Calculated properties

1. cubic BaF2 (space group Fm-3m), Lu substituting for Ba, 1 in 8: DFT (r2SCAN) lattice parameter a 6.099 Å, average distance from the impurity site to the 8 nearest atoms 2.293 Å, relative change in volume per atom -4.545 %
2. Ru$_4$Ir (space group P$\bar{6}$m2, hexagonal), substitutional Pd on the Ru site (site 1 of 5), 4.17% Pd: DFT (r2SCAN) lattice parameter a 2.713 Å, c-axis lattice parameter 21.54 Å, average distance from the impurity site to the 12 nearest atoms 2.709 Å, relative change in volume per atom 0.244 %
3. ordered Cd$_{0.8}$Hg$_{0.2}$Se$_{0.2}$Te$_{0.8}$ (space group Imm2, orthorhombic): hybrid DFT (HSE06) lattice parameter a 4.593 Å, b-axis lattice constant 22.95 Å, c-axis lattice parameter 6.460 Å, crystal density 6.044 g/cm^3, average distance from each atom to its closest neighbor 2.770 Å, minimum nearest-neighbour distance 2.665 Å
4. Zr$_5$Mo (space group P4/mmm, tetragonal), substitutional Ta on the Zr site (next to 4 Mo and 9 Zr), 1 in 20: DFT (r2SCAN) lattice parameter a 3.343 Å, c-axis lattice parameter 11.59 Å, average distance from the impurity site to the 13 nearest atoms 3.073 Å, relative change in volume per atom -1.032 %
5. TbRuGa$_3$ (space group Pm$\bar{3}$m, cubic), substitutional Ag on the Ru site, 1 in 6: DFT (PBEsol) lattice parameter a 6.356 Å, average distance from the impurity site to the 8 nearest atoms 2.700 Å, relative change in volume per atom 1.364 %
6. Zr$_3$Ti$_3$GeSi$_2$ (space group P31m, trigonal): DFT (r2SCAN) lattice parameter a 7.068 Å, c-axis lattice parameter 3.696 Å
7. W$_2$TiSi$_2$C$_5$ (space group P3m1, trigonal), substitutional Ga on the Si site (site 2 of 2), 1 in 8: DFT (r2SCAN) lattice parameter a 3.164 Å, c-axis lattice parameter 13.88 Å, average distance from the impurity site to the 4 nearest atoms 2.057 Å, relative change in volume per atom 1.058 %
8. LaFe (space group P6$_3$/mmc, hexagonal): DFT (PBEsol) lattice parameter a 3.941 Å, c-axis lattice parameter 14.15 Å
9. MgCd$_5$S$_6$ (space group P3m1, trigonal): DFT (r2SCAN) lattice parameter a 4.140 Å, c-axis lattice parameter 20.16 Å
10. YSbS$_3$ (space group P2$_1$/m, monoclinic): hybrid DFT (HSE06) lattice parameter a 7.531 Å, b-axis lattice constant 3.994 Å, c-axis lattice parameter 7.690 Å, crystal density 4.420 g/cm^3, average distance from each atom to its closest neighbor 2.596 Å, angle β between the conventional lattice vectors a and c 94.73 deg
11. La2C2O, (010) film, about 9 Å thick (on the ordered crystal's own axes): DFT (PBEsol) lattice parameter a 6.675 Å, b-axis lattice constant 13.10 Å, average distance from each atom to its closest neighbor 1.974 Å, separation of the outermost nuclei along the surface normal 7.059 Å
12. ordered LaSe$_{0.5}$S$_{0.5}$ (space group P4/mmm, tetragonal), substitutional Cl on the S site, 1 in 8: DFT (r2SCAN) lattice parameter a 4.247 Å, c-axis lattice parameter 6.007 Å, average distance from the impurity site to the 6 nearest atoms 3.121 Å, relative change in volume per atom 0.165 %